[r2SCAN] one hydrogen atom introduced into the amorphous Ti37Al27C36 structure, individual cell, minimum-energy site, local environment: Ti at 1.92, 1.99, 2.03, 2.22 Å (remark: a learned potential made the glass): vibrational frequency of H in the fixed host (lowest of three modes) = 698 cm⁻¹, vibrational frequency of H in the fixed host (middle of three modes) = 950 cm⁻¹, vibrational frequency of H in the fixed host (highest of three modes) = 1357 cm⁻¹
[rev-vdW-DF2] subsurface interstitial H under the Sc-terminated ScSi(010) surface, axes c < a < b, 1.7 H atoms/nm², most stable site 2.15 to 4.3 Å deep: vibrational frequency of H in the fixed host (lowest of three modes) = 801 cm⁻¹, vibrational frequency of H in the fixed host (middle of three modes) = 846 cm⁻¹, vibrational frequency of H in the fixed host (highest of three modes) = 867 cm⁻¹
[r2SCAN] one hydrogen atom introduced into the amorphous Mo2C structure, individual cell, minimum-energy site, local environment: Mo at 1.88, 2.01, 2.11, 2.12 Å (remark: a learned potential made the glass): vibrational frequency of H in the fixed host (lowest of three modes) = 662 cm⁻¹, vibrational frequency of H in the fixed host (middle of three modes) = 927 cm⁻¹, vibrational frequency of H in the fixed host (highest of three modes) = 1304 cm⁻¹
[rev-vdW-DF2] H absorbed interstitially below the stepped Ir(211) surface, weakest-bound H at 9.6 atoms/nm² (7/cell), most stable subsurface site at depth ≤ 2.15 Å, others still adsorbed: vibrational frequency of H in the fixed host (lowest of three modes) = 739 cm⁻¹, vibrational frequency of H in the fixed host (middle of three modes) = 976 cm⁻¹, vibrational frequency of H in the fixed host (highest of three modes) = 1084 cm⁻¹
[rev-vdW-DF2] H adsorbed on Si-terminated NiSi2(111), H coverage 9.8 atoms/nm² (5 per cell), most weakly bound adatom at its most stable site, the rest staying adsorbed: vibrational frequency of H in the fixed host (lowest of three modes) = 476 cm⁻¹, vibrational frequency of H in the fixed host (middle of three modes) = 654 cm⁻¹, vibrational frequency of H in the fixed host (highest of three modes) = 1744 cm⁻¹
[rev-vdW-DF2] the transition state for diffusion of H into the Si-terminated tetragonal WSi2(112) surface, the most weakly bound atom of an adsorbed layer of 9.7 H atoms/nm² (8 per cell), with the others left on the surface, between its most stable site on the surface and that up to 2.15 Å deep: vibrational frequency of H in the fixed host (lower of two modes across the path) = 865 cm⁻¹, vibrational frequency of H in the fixed host (higher of two modes across the path) = 1966 cm⁻¹
[r2SCAN] one hydrogen atom introduced into the amorphous TiN structure, individual cell, minimum-energy site, local environment: Ti at 1.91, 1.93, 2.02, 2.02 Å (remark: a learned potential made the glass): vibrational frequency of H in the fixed host (lowest of three modes) = 1040 cm⁻¹, vibrational frequency of H in the fixed host (middle of three modes) = 1224 cm⁻¹, vibrational frequency of H in the fixed host (highest of three modes) = 1326 cm⁻¹
[rev-vdW-DF2] hydrogen atom adsorbed on the Al/Sc termination of Al3Sc(111), 1.1 hydrogen atoms per square nanometre, energetically most favourable site: vibrational frequency of H in the fixed host (lowest of three modes) = 722 cm⁻¹, vibrational frequency of H in the fixed host (middle of three modes) = 858 cm⁻¹, vibrational frequency of H in the fixed host (highest of three modes) = 1078 cm⁻¹
[r2SCAN] one hydrogen atom introduced into the amorphous Ta36Si14N50 structure, in one cell, at the most stable site, with nearby atoms Si 1.63, Ta 1.89, N 2.46 Å away (remark: a learned potential made the glass): vibrational frequency of H in the fixed host (lowest of three modes) = 786 cm⁻¹, vibrational frequency of H in the fixed host (middle of three modes) = 1419 cm⁻¹, vibrational frequency of H in the fixed host (highest of three modes) = 1517 cm⁻¹
[r2SCAN] an extra H atom in amorphous Ti42Si8N50, in one cell, at the most stable site, with nearby atoms Ti 1.91, Ti 1.94, Ti 2.16 Å away (remark: a learned potential made the glass): vibrational frequency of H in the fixed host (lowest of three modes) = 717 cm⁻¹, vibrational frequency of H in the fixed host (middle of three modes) = 1083 cm⁻¹, vibrational frequency of H in the fixed host (highest of three modes) = 1255 cm⁻¹
[rev-vdW-DF2] subsurface interstitial H under the Al-terminated Al3Ti(110) surface, 1.4 H atoms/nm², most stable site up to 2.15 Å deep: vibrational frequency of H in the fixed host (lowest of three modes) = 499 cm⁻¹, vibrational frequency of H in the fixed host (middle of three modes) = 791 cm⁻¹, vibrational frequency of H in the fixed host (highest of three modes) = 1230 cm⁻¹